DFT results

When one Ne atom in amorphous HfAl2O5 (at one cell's lowest site, centred 2.25 Å from the nearest atom of the undisturbed glass, closest contact Ne to O 2.41 Å, at rest) is calculated with r2SCAN+rVV10 (remark: a learned potential made the glass), the Bader effective charge of neon is -0.05 e, the largest atomic displacement u_max (glass atoms only) is 0.17 angstrom and the glass strain energy is 0.10 eV.